Simulation summary

* ordered Sr0.5Ca0.5Si2 (P-3m1): DFT-PBEsol resistivity from phonons at 300 K (in the basal plane) 18.64 μΩ cm, resistivity from phonons at 300 K (along c) 34.71 μΩ cm, electron-phonon coupling constant λ 0.229, electrons' mean free path at 300 K 14.69 nm
* Mg4AuCu (I422): DFT-r2SCAN resistivity from phonons at 300 K (in the basal plane) 5.502 μΩ cm, resistivity from phonons at 300 K (along c) 6.964 μΩ cm, electron-phonon coupling constant λ 0.261, electrons' mean free path at 300 K 20.19 nm
* TaMo5 (P-3m1): DFT-r2SCAN resistivity from phonons at 300 K (in the basal plane) 5.043 μΩ cm, resistivity from phonons at 300 K (along c) 4.880 μΩ cm, electron-phonon coupling constant λ 0.290, electrons' mean free path at 300 K 16.70 nm
* VCuAl (I4mm): DFT-r2SCAN resistivity from phonons at 300 K (in the basal plane) 21.61 μΩ cm, resistivity from phonons at 300 K (along c) 49.07 μΩ cm, electron-phonon coupling constant λ 0.313, electrons' mean free path at 300 K 5.622 nm